formula & space group & functional & result \\
\hline
Al₉BaCa₂ & #166 & r2SCAN & resistivity times mean free path along worst axis 18.7 ×10⁻¹⁶ Ω m² \\
AuNNi₄ & #15 & r2SCAN & resistivity times mean free path along worst axis 19.1 ×10⁻¹⁶ Ω m² \\
Ni2Ru3Ir6 & P-1 & r2SCAN & resistivity times mean free path along worst axis 10.5 ×10⁻¹⁶ Ω m² \\
As₃Pd₆Sr₂ & #189 & r2SCAN & resistivity times mean free path along worst axis 43.1 ×10⁻¹⁶ Ω m² \\
Y3Au4Ge2 & C2/m & r2SCAN & resistivity times mean free path along worst axis 38.8 ×10⁻¹⁶ Ω m² \\
B₂Ca₃Ir₇ & #166 & r2SCAN & resistivity times mean free path along worst axis 25.7 ×10⁻¹⁶ Ω m² \\
As₃Ba₂Ni & #69 & r²SCAN+rVV10 & resistivity times mean free path along worst axis 108 ×10⁻¹⁶ Ω m² \\
Pd₃Si & #82 & r2SCAN & resistivity times mean free path along worst axis 17.8 ×10⁻¹⁶ Ω m² \\
In₆Mg₅Sn & #71 & r2SCAN & resistivity times mean free path along worst axis 13.2 ×10⁻¹⁶ Ω m² \\
Cu5AuZn6 & Cmmm & r2SCAN & resistivity times mean free path along worst axis 9.24 ×10⁻¹⁶ Ω m² \\
AgAlZr₆ & #139 & r2SCAN & resistivity times mean free path along worst axis 26.4 ×10⁻¹⁶ Ω m² \\
Ca₃Mg₂Zn & #63 & r2SCAN & resistivity times mean free path along worst axis 26.4 ×10⁻¹⁶ Ω m²; spin polarisation of current 5 % \\
C₂TaTi & #123 & r2SCAN & resistivity times mean free path along worst axis 9.64 ×10⁻¹⁶ Ω m² \\
AcO₉Os₂Tl₃ & #164 & r2SCAN & resistivity times mean free path along worst axis 82.8 ×10⁻¹⁶ Ω m² \\
Sc5CoZn4 & P4/mmm & r2SCAN & resistivity times mean free path along worst axis 18.0 ×10⁻¹⁶ Ω m²; spin polarisation of current 21 % \\
PtRh₃Sn₂ & #26 & r2SCAN & resistivity times mean free path along worst axis 30.1 ×10⁻¹⁶ Ω m² \\
AuBa₃Pd₈ & #160 & r2SCAN & resistivity times mean free path along worst axis 22.1 ×10⁻¹⁶ Ω m² \\
Fe₈Nb₃Sn & #156 & r2SCAN & resistivity times mean free path along worst axis 20.0 ×10⁻¹⁶ Ω m²; spin polarisation of current -10 % \\
BaCaGa2Al2 & P-3m1 & r2SCAN & resistivity times mean free path along worst axis 38.4 ×10⁻¹⁶ Ω m² \\
YSc3Mg2 & P4/mmm & r2SCAN & resistivity times mean free path along worst axis 28.0 ×10⁻¹⁶ Ω m² \\
CaGaPRu₂ & #107 & r2SCAN & resistivity times mean free path along worst axis 77.6 ×10⁻¹⁶ Ω m² \\
Sc2WNi9 & P4/mmm & r2SCAN & resistivity times mean free path along worst axis 196 ×10⁻¹⁶ Ω m² \\
CoPY₂ & #38 & r2SCAN & resistivity times mean free path along worst axis 36.6 ×10⁻¹⁶ Ω m² \\
Ga₂Ge₂Sr₃ & #12 & r2SCAN & resistivity times mean free path along worst axis 60.5 ×10⁻¹⁶ Ω m² \\